Within TM, the (100) Hf$_{2}$IrSi$_{2}$ surface (space group No. 71) (7.5 Å film) (remark: doubtful: it includes the strain energy of another functional's geometry) is found to have a surface energy σ of 2.93 J/m2.

the (110) Al$_{2}$GeSe surface (space group No. 122) (10.1 Å film) was studied in PBEsol, where its surface energy σ equals 0.68 J/m2.

Within r2SCAN, the (101) Nb$_{8}$Ru surface (space group No. 139) (12.3 Å film) is found to have a surface energy σ of 2.63 J/m2.

Within PET-MAD-S 1.6 (machine-learned potential), the (010) Cs$_{2}$HfCl$_{4}$Br$_{2}$ surface (space group No. 12) (14.7 Å film) is found to have a surface energy σ of 0.19 J/m2.